## InSb3Se6 (R3m)
strained cells' stresses (r2SCAN+rVV10) results
longitudinal elastic constant supplied to AMSET: 59 GPa

## Pd5Te2 (C2/m)
r2SCAN, from the optical spectrum results
ωp,intra: 4.14 eV

## Hg4BeIn2Te8 (I-4m2)
derived from AMSET without the carriers' screening of phonons (r2SCAN's bands fitted to HSE06's, with spin-orbit coupling), and from the phonons' Boltzmann equation (r2SCAN+rVV10) results
peak n-type ZT at 300 K with the calculated lattice thermal conductivity: 0.108

## B2 ScPt (Pm-3m)
r2SCAN, with independent particles results
film extinction coefficient at 248 nm: 3.20
thin-film refractive index (n) at λ = 248 nm: 3.07